DFT results

* SbInSe$_{3}$ in R3c, rhombohedral: hybrid DFT (HSE06) volume 29 Å³/atom